1. LaCu5Ga7 (space group Imm2): DFT (r2SCAN) average partial charge on lanthanum by Bader partitioning 1.36 e, average partial charge on copper by Bader partitioning -0.22 e, average partial charge on gallium by Bader partitioning -0.04 e
2. BaTm2O4 (space group #62): DFT (r2SCAN) average partial charge on barium by Bader partitioning 1.51 e, average partial charge on thulium by Bader partitioning 2.16 e, average partial charge on oxygen by Bader partitioning -1.46 e
3. ordered Ba0.5Sr0.5PbO3 (space group #26): DFT (r2SCAN) average partial charge on barium by Bader partitioning 1.59 e, average partial charge on strontium by Bader partitioning 1.64 e, average partial charge on lead by Bader partitioning 2.10 e, average partial charge on oxygen by Bader partitioning -1.24 e
4. Rh3Pd2Ga3 (space group #71): DFT (r2SCAN) average partial charge on rhodium by Bader partitioning -0.53 e, average partial charge on palladium by Bader partitioning -0.24 e, average partial charge on gallium by Bader partitioning 0.69 e
5. titanium nickel stannide (TiNiSn) (space group #62): DFT (r2SCAN) average partial charge on titanium by Bader partitioning 1.30 e, average partial charge on nickel by Bader partitioning -0.67 e, average partial charge on tin by Bader partitioning -0.63 e
6. Cs2KMg2H7 (space group #139): DFT (r2SCAN) average partial charge on cesium by Bader partitioning 0.74 e, average partial charge on potassium by Bader partitioning 0.80 e, average partial charge on magnesium by Bader partitioning 1.65 e, average partial charge on hydrogen by Bader partitioning -0.80 e
7. Ta3Nb3Rh2 (space group R32): DFT (r2SCAN) average partial charge on tantalum by Bader partitioning 0.57 e, average partial charge on niobium by Bader partitioning 0.64 e, average partial charge on rhodium by Bader partitioning -1.82 e
8. C4H7ClN2Na2O4S (space group #74): r2SCAN+rVV10 average partial charge on chlorine by Bader partitioning -0.82 e
9. C11H10Cl4N2Pd (space group #2): r2SCAN+rVV10 average partial charge on nitrogen by Bader partitioning -1.25 e, average partial charge on hydrogen by Bader partitioning 0.12 e, average partial charge on palladium by Bader partitioning 0.77 e, average partial charge on carbon by Bader partitioning 0.20 e, average partial charge on chlorine by Bader partitioning -0.41 e
10. Sc2Co2Ge (space group #71): DFT (r2SCAN) average partial charge on scandium by Bader partitioning 1.51 e, average partial charge on cobalt by Bader partitioning -1.03 e, average partial charge on germanium by Bader partitioning -0.96 e
11. Sc3Mg3IrGe2 (space group P-62m): DFT (r2SCAN) average partial charge on scandium by Bader partitioning 1.53 e, average partial charge on magnesium by Bader partitioning 1.51 e, average partial charge on iridium by Bader partitioning -4.08 e, average partial charge on germanium by Bader partitioning -2.52 e
12. Y8ZnSe4S3 (space group #166): DFT (r2SCAN) average partial charge on yttrium by Bader partitioning 1.70 e, average partial charge on zinc by Bader partitioning -2.17 e, average partial charge on selenium by Bader partitioning -1.56 e, average partial charge on sulfur by Bader partitioning -1.73 e
13. Ba3AsI2 (space group C2/m): r2SCAN+rVV10 average partial charge on barium by Bader partitioning 1.27 e, average partial charge on arsenic by Bader partitioning -1.97 e, average partial charge on iodine by Bader partitioning -0.92 e
14. C6H8N2O2S (space group #2): r2SCAN+rVV10 average partial charge on carbon by Bader partitioning 0.60 e, average partial charge on hydrogen by Bader partitioning 0.05 e, average partial charge on oxygen by Bader partitioning -1.22 e, average partial charge on nitrogen by Bader partitioning -0.86 e, average partial charge on sulfur by Bader partitioning 0.12 e
15. Fe2Rh3Cu (space group #164): DFT (r2SCAN) average partial charge on iron by Bader partitioning 0.71 e, average partial charge on rhodium by Bader partitioning -0.52 e, average partial charge on copper by Bader partitioning 0.15 e
16. ZnGa3 (space group Pm-3m): DFT (r2SCAN) average partial charge on zinc by Bader partitioning 0.12 e, average partial charge on gallium by Bader partitioning -0.04 e
17. TbCuSb2 (space group #129): DFT (r2SCAN) average partial charge on terbium by Bader partitioning 1.57 e, average partial charge on copper by Bader partitioning -0.10 e, average partial charge on antimony by Bader partitioning -0.74 e
18. TiCu2Al3 (space group #65): DFT (r2SCAN) average partial charge on titanium by Bader partitioning 0.95 e, average partial charge on copper by Bader partitioning -1.00 e, average partial charge on aluminum by Bader partitioning 0.35 e
19. Bi2CoPdO6 (space group #14): r2SCAN+U average partial charge on bismuth by Bader partitioning 1.98 e, average partial charge on cobalt by Bader partitioning 1.43 e, average partial charge on palladium by Bader partitioning 1.42 e, average partial charge on oxygen by Bader partitioning -1.13 e
20. RbMgAuSe2 (space group #67): r2SCAN+rVV10 average partial charge on rubidium by Bader partitioning 0.83 e, average partial charge on magnesium by Bader partitioning 1.65 e, average partial charge on gold by Bader partitioning -0.16 e, average partial charge on selenium by Bader partitioning -1.16 e
21. FeRh6Al5 (space group #65): DFT (r2SCAN) average partial charge on iron by Bader partitioning 0.72 e, average partial charge on rhodium by Bader partitioning -1.84 e, average partial charge on aluminum by Bader partitioning 2.07 e
22. Pd9ZnSb2 (space group #123): DFT (r2SCAN) average partial charge on palladium by Bader partitioning -0.21 e, average partial charge on zinc by Bader partitioning 0.53 e, average partial charge on antimony by Bader partitioning 0.70 e
23. Sr2NbWN5 (space group #36): DFT (r2SCAN) average partial charge on strontium by Bader partitioning 1.54 e, average partial charge on niobium by Bader partitioning 2.27 e, average partial charge on tungsten by Bader partitioning 2.38 e, average partial charge on nitrogen by Bader partitioning -1.54 e
24. La2PtCu4Ga3 (space group P-4m2): DFT (r2SCAN) average partial charge on lanthanum by Bader partitioning 1.57 e, average partial charge on platinum by Bader partitioning -1.06 e, average partial charge on copper by Bader partitioning -0.38 e, average partial charge on gallium by Bader partitioning -0.19 e